Simulation summary

reaction Ru(PhEt)(chd)* → Ru(cyclo[C(CHCH3)CHCHCHCHCH])(chd)* + H* on Ru(0001) precovered with 7.5 CO per nm², 1.59 nm² cell, PhEt: ethylbenzene, chd: 1,3-cyclohexadiene by optB88-vdW//rev-vdW-DF2 (remark: the same calculation in rev-vdW-DF2 missed its lab check on clean surfaces' barriers; the barrier may be too high, as the path starts above the reactants' lowest state; any barrier to entering the layer is left out) → E$_a$,app (from the gas-phase reactant) -1.09 eV